DFT (r2SCAN) predicts that MnFe2Sn3 [Cmmm] has a mean linear CTE at 300 K of 17.6 10⁻⁶/K, an αL (full QHA, 300 K) of 19.4 10⁻⁶/K, an electronic contribution to the thermal expansion coefficient of 0.1 10⁻⁶/K, a thermodynamic Gruneisen parameter (300 K) of 1.75, a thermal pressure slope αV·KT at 300 K of 3.7 MPa/K and a zero-point volume expansion of 0.63 % of volume.

DFT (r2SCAN) predicts that V3B4 [Immm] has a mean linear CTE at 300 K of 5.4 10⁻⁶/K, an average linear CTE (300–1000 K) of 7.3 10⁻⁶/K, an αL (full QHA, 300 K) of 5.5 10⁻⁶/K, an electronic contribution to the thermal expansion coefficient of 0.1 10⁻⁶/K, a thermodynamic Gruneisen parameter (300 K) of 1.44 and a thermal pressure slope αV·KT at 300 K of 4.5 MPa/K.

DFT (r2SCAN) predicts that tetragonal Co₂B [I4/mcm] has a mean linear CTE at 300 K of 9.5 10⁻⁶/K, an average linear CTE (300–1000 K) of 10.7 10⁻⁶/K, an αL (full QHA, 300 K) of 10.1 10⁻⁶/K, an electronic contribution to the thermal expansion coefficient of -0.1 10⁻⁶/K, a thermodynamic Gruneisen parameter (300 K) of 1.91 and a thermal pressure slope αV·KT at 300 K of 7.7 MPa/K.

DFT (r2SCAN) gives tetragonal V₃B₂ [P4/mbm] a mean linear CTE at 300 K of 5.3 10⁻⁶/K, an average linear CTE (300–1000 K) of 6.8 10⁻⁶/K, an αL (full QHA, 300 K) of 5.4 10⁻⁶/K, a thermodynamic Gruneisen parameter (300 K) of 1.37, a thermal pressure slope αV·KT at 300 K of 4.2 MPa/K and a zero-point volume expansion of 0.68 % of volume.